At the a learned potential, on slabs that it relaxed and DFT didn't level, rhombohedral tetraaluminium tricarbide (R-3m, no. 166) shows a Wulff-averaged surface energy from slabs optimized by a machine learning interatomic potential without DFT relaxation of 1.61 J m⁻², a relative area of the predominant {hkl} family on the equilibrium crystal shape (ECS), from MLIP-optimized slabs without DFT reoptimization of 60 %, a flatness of the Wulff polyhedron based on surface slabs relaxed only with a machine-learned force field of 1.26, an equilibrium crystal shape (ECS) elongation from MLFF-relaxed slabs without DFT relaxation of 1 and a Wulff particle sphericity Ψ (surface slabs relaxed by a machine-learning force field, not DFT) of 0.84. At the a learned potential, on slabs that it relaxed and DFT didn't level, PbAl2S4 (lead aluminum sulfide) (I422, no. 97) shows a Wulff-averaged surface energy from slabs optimized by a machine learning interatomic potential without DFT relaxation of 0.40 J m⁻², a relative area of the predominant {hkl} family on the equilibrium crystal shape (ECS), from MLIP-optimized slabs without DFT reoptimization of 45 %, a flatness of the Wulff polyhedron based on surface slabs relaxed only with a machine-learned force field of 1, an equilibrium crystal shape (ECS) elongation from MLFF-relaxed slabs without DFT relaxation of 2.67 and a Wulff particle sphericity Ψ (surface slabs relaxed by a machine-learning force field, not DFT) of 0.84. According to a learned potential, on slabs that it relaxed and DFT didn't, Ba2ZnF6 (barium zinc fluoride) (I4/mmm, no. 139) has a Wulff-averaged surface energy from slabs optimized by a machine learning interatomic potential without DFT relaxation of 0.50 J m⁻², a relative area of the predominant {hkl} family on the equilibrium crystal shape (ECS), from MLIP-optimized slabs without DFT reoptimization of 92 %, a flatness of the Wulff polyhedron based on surface slabs relaxed only with a machine-learned force field of 1.05, an equilibrium crystal shape (ECS) elongation from MLFF-relaxed slabs without DFT relaxation of 1 and a Wulff particle sphericity Ψ (surface slabs relaxed by a machine-learning force field, not DFT) of 0.88. At the a learned potential, on slabs that it relaxed and DFT didn't level, NiPdF4 (nickel palladium fluoride) (Cmmm, no. 65) shows a Wulff-averaged surface energy from slabs optimized by a machine learning interatomic potential without DFT relaxation of 0.76 J m⁻², a relative area of the predominant {hkl} family on the equilibrium crystal shape (ECS), from MLIP-optimized slabs without DFT reoptimization of 37 %, a flatness of the Wulff polyhedron based on surface slabs relaxed only with a machine-learned force field of 1.02, an equilibrium crystal shape (ECS) elongation from MLFF-relaxed slabs without DFT relaxation of 1.04 and a Wulff particle sphericity Ψ (surface slabs relaxed by a machine-learning force field, not DFT) of 0.95.